Si segregated to the Σ11 (113)[1-10] symmetric tilt GB in face-centred cubic Cu, boundary loaded with 1.18 solute atoms per nm² by r2SCAN meta-GGA (remark: this method missed its lab check) → lowest segregation energy E$_{seg}$,min with respect to the most stable solute site in bulk Cu (negative if bound) -0.08 eV